MS0 run on WMo9Ge6 (C2), V substituting for Mo (6-fold site), 1 in 18 (remark: doubtful: it includes the strain energy of another functional's geometry) finished: substitution energy = -0.9 eV
r2SCAN+SOC run on fluorite-type PtIn2, Si_In, 1 in 16 finished: substitution energy = 0.6 eV
TASK run on Sr2CrNbO6 (No. 12) (remark: not the ground state) finished: largest spin moment on one atom = 2.946 μB
r²SCAN run on Ba2ZnO3 (No. 15), Na_Ba (site 2 of 2), 1 in 8 finished: substitution energy = 4.1 eV